First-principles data

* BaSrMgAs2(100) surface in Cmc2_1, 9.0 Å thick film: N12-SX conduction band minimum below the vacuum level 2.34 eV
* Sc2PBi(11-20) surface in R3m, 7.4 Å thick film: DFT-r2SCAN specific surface energy 1.09 J/m²
* Ni5As(110) surface in C2/m, 12.2 Å thick film: DFT (LDA) (remark: doubtful: it includes the strain energy of another functional's geometry) specific surface energy 2.02 J/m²
* Ba4SrAu2O8 in I4/mmm, Na-for-Ba substitution (Na_Ba), on 1 of 12 sublattice sites: r2SCAN+D4 (remark: doubtful: it includes the strain energy of another functional's geometry) substitution energy E_sub 3.83 eV
* CaCu2Al(11-20) surface in R3m, 8.3 Å thick film: SevenNet-0 (machine-learned potential) specific surface energy 0.91 J/m²
* Ag3CuAl2, (110) slab, ~9 Å thick, indexed on the ordered crystal's axes, outermost Ag replaced by Pt: DFT-r2SCAN (remark: doubtful) density of electronic states g(E) within roughly 0.2 eV on either side of the Fermi level 0.262 states/eV per atom
* RuS in P4/nmm, sheet, 1 layer: r2SCAN+rVV10+SOC calculated band gap 0.00 eV
* Ag2Zn2InGa in Pm: PET-MAD-S 1.6 (machine-learned potential) volume 17.6 A^3/atom
* TiW3(010) surface in Immm, 6.6 Å thick film: MS-B86bl (remark: doubtful: it includes the strain energy of another functional's geometry) specific surface energy 3.18 J/m²
* U2TlSe6 in Immm: PBEsol+SOC total magnetic moment per atom 0.30 Bohr magnetons per atom
* CrPd14Ga in P4/mmm, neutral Cr-on-Pd antisite (Cr_Pd) (site 2 of 5), 32-atom supercell: r2SCAN+rVV10 density of electronic states g(E) within roughly 0.4 eV on either side of the Fermi level 1.125 states/eV per atom, spin polarisation near the Fermi level 24.78 %, largest atomic spin magnetic moment 3.452 μ_B
* chalcopyrite AgAlSe2, Co-for-Al substitution (Co_Al), on 1 of 8 sublattice sites: r2SCAN+rVV10 total spin magnetic moment of the cell 3.926 μ_B, largest atomic spin magnetic moment 2.491 μ_B
* Sc6IrAg5 in Cmmm, (010) surface, 7.1 Å film: DFT-r2SCAN work function φ 3.69 eV
* Li2SnF6(001) surface in P4_2/mnm, 13.8 Å thick film: MS-PBEl conduction band minimum below the vacuum level 2.74 eV
* A15 V3Pd in Pm-3n: DFT-PBEsol ν_VRH 0.323, speed of sound (longitudinal, polycrystalline) 6.416 km/s, transverse sound velocity v_t of the polycrystalline aggregate 3.278 km/s, elastic Debye temperature θ_D 460.3 K
* Cd4HgS4Te(010) surface in Cm, 6.3 Å thick film: DFT-HSE06 calculated band gap 2.35 eV
* Ru4PdSi5 in P4/mmm: DFT-PBEsol density of electronic states g(E) within roughly 0.2 eV on either side of the Fermi level 0.207 states/eV per atom
* La2Ag2O5 in C2/m: DFT-PBEsol bulk modulus 111 GPa
* TlCoBiCl6(11-20) surface in P312, 6.7 Å thick film: PET-OMat-S (machine-learned potential) specific surface energy 0.03 J/m²
* Cu2CoTi3S8 in R-3m, As-for-S substitution (As_S) (next to 1 Cu and 3 Ti), on 1 of 16 sublattice sites: r2SCAN+rVV10 density of electronic states g(E) within roughly 0.4 eV on either side of the Fermi level 0.321 states/eV per atom, spin polarisation near the Fermi level 30.76 %, total spin magnetic moment of the cell 1.022 μ_B, largest atomic spin magnetic moment 0.865 μ_B
* SrMg2Y in P4/mmm: DFT-HSE06 (remark: doubtful: it includes the strain energy of another functional's geometry) formation energy from the elements -0.07 eV atom⁻¹
* MgLa2Y(100) surface in C2/m, 5.2 Å thick film: HISS density of electronic states g(E) within roughly 0.2 eV on either side of the Fermi level 1.139 states/eV per atom
* Mo2Si in I4/mcm, Ta substituting for Mo, 1 in 16: DFT-r2SCAN a 5.942 Å, cell length c 4.937 Å, average distance from the impurity site to the 15 nearest atoms 2.932 Å, volume change per atom 0.699 %
* Na2LiRhH6 in P-3m1, neutral Li self-interstitial (Li_i), 60-atom supercell, elemental reference states: DFT-HSE06 (remark: doubtful: it includes the strain energy of another functional's geometry) formation enthalpy 0.75 eV